Simulation summary

polar orthorhombic HfO₂ (space group 29) with a cation-site Ti fraction of 12.5%, -2% biaxial strain relative to the polar phase's (001) plane, lowest-energy orientation for this phase, one Hf₂₈Ti₄O₆₄ SQS cell
functional: r²SCAN+rVV10
average Bader charge of Ti: 2.36 e
average Bader charge of Hf: 2.73 e
average Bader charge of O: -1.34 e

polar orthorhombic (Pca21) Hf0.5Zr0.5O2 with Ti on 12.5% of the cation sites, (001) film at -2% biaxial strain, one quasi-random Hf14Zr14Ti4O64 cell
functional: r²SCAN+rVV10
average Bader charge of Ti: 2.36 e
average Bader charge of Hf: 2.72 e
average Bader charge of Zr: 2.69 e
average Bader charge of O: -1.33 e